Calculated properties

Q: What does DFT-LDA give for lanthanum cobalt silicide (La2Co2Si) in R-3m, #166?
A: The energy of formation is -0.36 eV/atom.